Computed values

MoSSe (R3m, rhombohedral), two-dimensional (2D) nanosheet, 4 ML by r2SCAN+D3(BJ)+SOC (remark: doubtful) => electron affinity 3.8 eV
potassium germanium fluoride (K2GeF6) (Fm-3m, cubic), (111) surface plane, 14.2 Å thick by TM (remark: doubtful: it includes the strain energy of another functional's geometry) => surface energy per unit area 0.1 J m-2
TaWMo2C4 (P3m1, trigonal), phosphorus incorporated on the carbon sublattice (next to 3 Ta and 3 W), 1 in every 16 substituted by r2SCAN+rVV10 => ΔE_sub 0.6 eV
Sc2NiGa, (110) film, about 9 Å thick (on the ordered crystal's own axes), with Pd for the outermost Ni by HSE06 => DOS near EF (about ±0.2 eV) 0.540 states/eV per atom
AgCuIn2Se4(100) (I-42m, tetragonal), 11.8 Å thick by r2SCAN+D3(BJ) => ionization potential 5.7 eV
CsTlO2(11-20) (R-3m, rhombohedral), 3.5 Å thick by r2SCAN => computed energy gap 2.1 eV
Zr6CuAs2(10-10) (P-62m, hexagonal), 12.8 Å thick by r2SCAN+SOC => DOS near EF (about ±0.2 eV) 0.922 states/eV per atom
ZrCu9Zn2 (C2/m), neutral Zr-on-Zn antisite, 36-atom cell by r2SCAN => mean outward relaxation of the nearest neighbours around the defect 0.041 Å, maximum atomic displacement in the host lattice 0.293 Å
Zr3Ni4BiAsSb2 (I222) by HSE06 => V/N 20 A^3/atom
ScZr3Ru4 (R-3m, rhombohedral) by HSEsol => DOS near EF (about ±0.2 eV) 0.213 states/eV per atom
Sn5Ge9Si2 (Cm, monoclinic), neutral tin monovacancy (site 5 of 5), pure-element reservoirs, 48-atom supercell by LDA (remark: doubtful) => E_form 2.2 eV
TaMoReS6 (Cm, monoclinic) by rev-vdW-DF2 => E_form -1.0 eV per atom